* NbW4 in Fmmm, -3% uniaxial strain along [010], other dimensions held: DFT-LDA density of states within about 0.2 eV of the Fermi energy 0.416 states/eV per atom
* D03 Fe₃Ga in Fm3̄m, cubic: r²SCAN lowest Γ-point phonon frequency excluding acoustic modes (imaginary reported as negative) 181.4 cm⁻¹